Task: estimate the transition-state theory on RPBE with PBEsol's prefactor result for Ta adatom at a close-packed V(110) step (remark: the same calculation in r2SCAN+rVV10 missed its lab check on barriers; the adatom is metastable, as it's lower once it enters or rearranges the surface).
Answer: rate constant k(25 °C) per path for descent of the step by hopping 1.2e-15 s⁻¹, rate constant k(100 °C) per path for descent of the step by hopping 3.4e-10 s⁻¹, rate constant k(250 °C) per path for descent of the step by hopping 0.00055 s⁻¹ and rate constant k(400 °C) per path for descent of the step by hopping 1.5 s⁻¹